First-principles data

substitutional Be on the In site at the TiN(001)/InP(001) interface, 1.43×10¹⁴/cm² | r2SCAN meta-GGA (remark: the Fermi level reaches a band edge; an idealized interface; this method failed its lab check on Si and Ge) | dopant-induced shift of the electron Schottky barrier 1.02 eV
interfacial As_Si in the C49-TiSi2(021)/Si(110) contact, 0.6×10¹⁴/cm² | r2SCAN meta-GGA (remark: an idealized interface; this method failed its lab check) | dopant-induced shift of the electron Schottky barrier -0.06 eV
O_i at the CoSi2(111)/Si(111) interface, type B, 1.95×10¹⁴/cm² | r2SCAN meta-GGA (remark: an idealized interface; this method failed its lab check) | dopant-induced shift of the electron Schottky barrier -0.04 eV
fluorine in an interstitial site at the 4H-SiC(0001)/Ti3SiC2(0001) interface, 0.76×10¹⁴/cm² | r2SCAN meta-GGA (remark: an idealized interface; this method failed its lab check on Si and Ge) | dopant-induced shift of the electron Schottky barrier -0.12 eV
indium replacing silicon at the interface of C54 TiSi2(010) on Si(001), 0.67×10¹⁴/cm² | r2SCAN meta-GGA (remark: an idealized interface; this method failed its lab check) | dopant-induced shift of the electron Schottky barrier 0.01 eV
O as an interstitial at the interface of NiSi(001) on Si(001), 0.56×10¹⁴ per cm² | r2SCAN meta-GGA (remark: another sort of site lies lower; an idealized interface; this method failed its lab check) | dopant-induced shift of the electron Schottky barrier 0.00 eV
S_Si at the WSi2(110)/Si(001) interface, 1.12×10¹⁴/cm² | HSE06 hybrid DFT (remark: an idealized interface; the same calculation in r2SCAN failed its lab check) | dopant-induced shift of the electron Schottky barrier 0.18 eV
Sn_Si at the WSi2(110)/Si(111) interface, 1.95×10¹⁴/cm² | HSE06 hybrid DFT (remark: an idealized interface; the same calculation in r2SCAN failed its lab check) | dopant-induced shift of the electron Schottky barrier -0.16 eV
B in place of Si at the interface of NiSi(100) on Si(111), 1.3×10¹⁴ per cm² | HSE06 hybrid DFT (remark: a nearly equal site gives another shift; an idealized interface; the same calculation in r2SCAN failed its lab check) | dopant-induced shift of the electron Schottky barrier 0.08 eV
Ni_Co at the B-type CoSi2(111)/Si(111) interface, 0.65×10¹⁴/cm² | r2SCAN meta-GGA (remark: an idealized interface; this method failed its lab check) | dopant-induced shift of the electron Schottky barrier -0.03 eV
Al_Ge at the NiGe(212)/Ge(001) interface, 1.55×10¹⁴/cm² | r2SCAN meta-GGA (remark: the Fermi level reaches a band edge; an idealized interface; this method failed its lab check) | dopant-induced shift of the electron Schottky barrier 0.01 eV
In_Si at the Sc3Si5(11-20)/Si(001) interface, 1.12×10¹⁴/cm² | r2SCAN meta-GGA (remark: an idealized interface; this method failed its lab check) | dopant-induced shift of the electron Schottky barrier 0.14 eV